{"formula": "B6AsSb5", "sg": "Cm", "xc": "DFT-PBEsol", "heat of formation [eV per atom]": 0.33}
{"formula": "Li2NiCo3O8", "sg": "R3m", "case": "pressurized to 1.5 GPa", "xc": "DFT-PBE", "cell volume per atom [Å^3/atom]": 9.2}